quartz (silica) in P3_221, no. 154, Hf-S pair (HfSi–SO), q = +1, S = 1/2, approximately C1 symmetry by DD-PBE0 on HSE06 geometries => integrated spin density summed over all Hf sites -0.01 electrons, integrated spin density summed over all O sites 0.11 electrons, integrated spin density summed over all S sites 0.89 electrons, integrated spin density summed over all Si sites 0.01 electrons